r2SCAN meta-GGA gives Y₂ZnSe (#63) an interband ε2 (0.5 eV) of 41, an interband ε2 (0.75 eV) of 43, an interband ε2 (1 eV) of 30, an interband ε2 (1.25 eV) of 23, an interband ε2 (1.5 eV) of 15 and an interband ε2 (2 eV) of 7.4.

r2SCAN meta-GGA gives NbV₂Mo₂ (#166) an interband ε2 (3 eV) of 21 and an interband ε2 (5 eV) of 14.

r²SCAN+rVV10 predicts that Ga3Bi2 (R-3c) has an interband ε2 (3 eV) of 17 and an interband ε2 (5 eV) of 4.3.

r2SCAN meta-GGA gives Sc₄RuInGa₂ (#166) an interband ε2 (0.5 eV) of 48, an interband ε2 (0.75 eV) of 38, an interband ε2 (1 eV) of 39, an interband ε2 (1.25 eV) of 31, an interband ε2 (1.5 eV) of 24 and an interband ε2 (2 eV) of 16.

r2SCAN meta-GGA predicts that ZrTi2ZnC (P4/mmm) has an interband ε2 (3 eV) of 14 and an interband ε2 (5 eV) of 11.

r2SCAN meta-GGA predicts that MnPd₂Ag (#123) has an interband ε2 (3 eV) of 12 and an interband ε2 (5 eV) of 4.9.

r2SCAN meta-GGA gives Zr2CO (C2/c) an interband ε2 (0.5 eV) of 49, an interband ε2 (0.75 eV) of 37, an interband ε2 (1 eV) of 34, an interband ε2 (1.25 eV) of 25, an interband ε2 (1.5 eV) of 22 and an interband ε2 (2 eV) of 9.0.

r2SCAN meta-GGA gives SrNi₄Ge₂ (#140) an interband ε2 (0.5 eV) of 57, an interband ε2 (0.75 eV) of 43, an interband ε2 (1 eV) of 27, an interband ε2 (1.25 eV) of 22, an interband ε2 (1.5 eV) of 19 and an interband ε2 (2 eV) of 8.6.